Calculations on HgPbF$_{6}$ in No. 148 (in the HgRhF$_{6}$ lattice) with HSE06 yield a computed min. direct gap of 3.293 eV.